Simulation summary

compound  symmetry  functional  result
double perovskite Gd2O6TiZn  -  DFT-r2SCAN  field gradient Vzz (Gd) -14.7 ×10²¹ V/m²; field gradient's asymmetry (Gd) 0.36; quadrupole coupling size (Gd) 451 MHz; highest NQR line (Gd) 230 MHz; field gradient Vzz (Zn) 1.22 ×10²¹ V/m²; field gradient's asymmetry (Zn) 0.92
Co3CuSc2  R-3m  DFT-r2SCAN  field gradient Vzz (Sc) -0.81 ×10²¹ V/m²; field gradient's asymmetry (Sc) 0.00; quadrupole coupling size (Sc) 4.32 MHz; highest NQR line (Sc) 0.925 MHz; field gradient Vzz (Co) -1.60 ×10²¹ V/m²; field gradient's asymmetry (Co) 0.38
AuBaCuGe2  I-4m2  DFT-r2SCAN  field gradient Vzz (Ba) 0.05 ×10²¹ V/m²; field gradient's asymmetry (Ba) 0.00; quadrupole coupling size (Ba) 0.275 MHz; highest NQR line (Ba) 0.138 MHz; field gradient Vzz (Cu) -0.11 ×10²¹ V/m²; field gradient's asymmetry (Cu) 0.00
cubic double perovskite Ba2BiO6Ta  -  DFT-r2SCAN  field gradient Vzz (Ba) 0.00 ×10²¹ V/m²; field gradient Vzz (Bi) 0.00 ×10²¹ V/m²; field gradient Vzz (Ta) 0.00 ×10²¹ V/m²; field gradient Vzz (O) 1.62 ×10²¹ V/m²; field gradient's asymmetry (O) 0.00; quadrupole coupling size (O) 1.00 MHz
Al3Ir2NiScTi2  Amm2  DFT-r2SCAN  field gradient Vzz (Sc) -2.76 ×10²¹ V/m²; field gradient's asymmetry (Sc) 0.57; quadrupole coupling size (Sc) 14.7 MHz; highest NQR line (Sc) 3.04 MHz; field gradient Vzz (Ti) 3.78 ×10²¹ V/m²; field gradient's asymmetry (Ti) 0.22
InRh2Ta  I4/mmm  DFT-r2SCAN  field gradient Vzz (Rh) -4.32 ×10²¹ V/m²; field gradient's asymmetry (Rh) 0.00; field gradient Vzz (Ta) -3.43 ×10²¹ V/m²; field gradient's asymmetry (Ta) 0.00; quadrupole coupling size (Ta) 263 MHz; highest NQR line (Ta) 56.3 MHz
NaP2PtRb  Cmcm  DFT-r2SCAN  field gradient Vzz (Rb) -3.11 ×10²¹ V/m²; field gradient's asymmetry (Rb) 0.58; quadrupole coupling size (Rb) 10.0 MHz; highest NQR line (Rb) 5.29 MHz; field gradient Vzz (Na) -0.97 ×10²¹ V/m²; field gradient's asymmetry (Na) 0.32
TlBiS2 (thallium bismuth disulfide)  R-3m  r2SCAN+rVV10  field gradient Vzz (S) -0.46 ×10²¹ V/m²; field gradient's asymmetry (S) 0.00; quadrupole coupling size (S) 0.775 MHz; highest NQR line (S) 0.387 MHz
Au6InPd  P-6m2  DFT-r2SCAN  field gradient Vzz (In) 0.97 ×10²¹ V/m²; field gradient's asymmetry (In) 0.00; quadrupole coupling size (In) 18.0 MHz; highest NQR line (In) 3.01 MHz
CeLaRu2Sn2  Cm  DFT-r2SCAN  field gradient Vzz (La) 9.26 ×10²¹ V/m²; field gradient's asymmetry (La) 0.31; quadrupole coupling size (La) 46.1 MHz; highest NQR line (La) 9.79 MHz
B2CFe2NY2  P4mm  DFT-r2SCAN  field gradient Vzz (Fe) 0.43 ×10²¹ V/m²; field gradient's asymmetry (Fe) 0.95; field gradient Vzz (C) -2.38 ×10²¹ V/m²; field gradient's asymmetry (C) 0.00; field gradient Vzz (N) -1.46 ×10²¹ V/m²; field gradient's asymmetry (N) 0.00
Cl5Fr2STa  I4mm  r2SCAN+rVV10  field gradient Vzz (Fr) -4.16 ×10²¹ V/m²; field gradient's asymmetry (Fr) 0.88; field gradient Vzz (Ta) -21.7 ×10²¹ V/m²; field gradient's asymmetry (Ta) 0.00; quadrupole coupling size (Ta) 1663 MHz; highest NQR line (Ta) 356 MHz
BaBrI2K  Cmcm  r2SCAN+rVV10  field gradient Vzz (Br) -1.88 ×10²¹ V/m²; field gradient's asymmetry (Br) 0.79; quadrupole coupling size (Br) 14.0 MHz; highest NQR line (Br) 7.71 MHz
Ag2GeF6  P21/c  DFT-r2SCAN  field gradient Vzz (Ag) -2.68 ×10²¹ V/m²; field gradient's asymmetry (Ag) 0.74; field gradient Vzz (Ge) -0.41 ×10²¹ V/m²; field gradient's asymmetry (Ge) 0.85; quadrupole coupling size (Ge) 1.94 MHz; highest NQR line (Ge) 0.304 MHz
Ni2O6Sr3  I4/mmm  r2SCAN+U  field gradient Vzz (Ni) 0.39 ×10²¹ V/m²; field gradient's asymmetry (Ni) 0.00; quadrupole coupling size (Ni) 1.54 MHz; highest NQR line (Ni) 0.771 MHz
Br4Cl2Cs2Zr  C2/m  r2SCAN+rVV10  field gradient Vzz (Cs) -1.33 ×10²¹ V/m²; field gradient's asymmetry (Cs) 0.83; quadrupole coupling size (Cs) 0.110 MHz; highest NQR line (Cs) 0.022 MHz; field gradient Vzz (Zr) -4.27 ×10²¹ V/m²; field gradient's asymmetry (Zr) 0.02
Sr2Au7Ga12  P-3  DFT-r2SCAN  field gradient Vzz (Sr) -3.36 ×10²¹ V/m²; field gradient's asymmetry (Sr) 0.00; quadrupole coupling size (Sr) 24.7 MHz; highest NQR line (Sr) 4.12 MHz
BeH4Rb2  Pnma  DFT-r2SCAN  field gradient Vzz (Be) 0.037 ×10²¹ V/m²; field gradient's asymmetry (Be) 0.57; quadrupole coupling size (Be) 0.048 MHz; highest NQR line (Be) 0.025 MHz
Ca2YRhO6  P21/c  DFT-r2SCAN  field gradient Vzz (Rh) 3.14 ×10²¹ V/m²; field gradient's asymmetry (Rh) 0.22
Cu2InPd5  I4/mmm  DFT-r2SCAN  field gradient Vzz (Cu) 1.96 ×10²¹ V/m²; field gradient's asymmetry (Cu) 0.17; quadrupole coupling size (Cu) 10.4 MHz; highest NQR line (Cu) 5.25 MHz; field gradient Vzz (In) -3.34 ×10²¹ V/m²; field gradient's asymmetry (In) 0.00
BaBiRhSb  P4/nmm  r2SCAN+rVV10  field gradient Vzz (Bi) -102 ×10²¹ V/m²; field gradient's asymmetry (Bi) 0.00; quadrupole coupling size (Bi) 1041 MHz; highest NQR line (Bi) 174 MHz; field gradient Vzz (Sb) -2.32 ×10²¹ V/m²; field gradient's asymmetry (Sb) 0.00
KVHSe2O7  P21/m  r2SCAN+U  field gradient Vzz (K) 1.07 ×10²¹ V/m²; field gradient's asymmetry (K) 0.39; quadrupole coupling size (K) 1.56 MHz; highest NQR line (K) 0.801 MHz; field gradient Vzz (V) 7.90 ×10²¹ V/m²; field gradient's asymmetry (V) 0.01
CaGa3In  Pmn2_1  DFT-r2SCAN  field gradient Vzz (Ca) 1.76 ×10²¹ V/m²; field gradient's asymmetry (Ca) 0.25; quadrupole coupling size (Ca) 1.73 MHz; highest NQR line (Ca) 0.369 MHz; field gradient Vzz (In) 6.21 ×10²¹ V/m²; field gradient's asymmetry (In) 0.74
Bi2HfNi4Sb2Zr2  I-42m  DFT-r2SCAN  field gradient Vzz (Bi) 21.3 ×10²¹ V/m²; field gradient's asymmetry (Bi) 0.39; quadrupole coupling size (Bi) 217 MHz; highest NQR line (Bi) 35.7 MHz; field gradient Vzz (Sb) -8.49 ×10²¹ V/m²; field gradient's asymmetry (Sb) 0.81